- ZrNiGe (R3m): PBE net moment 0.00 μB per atom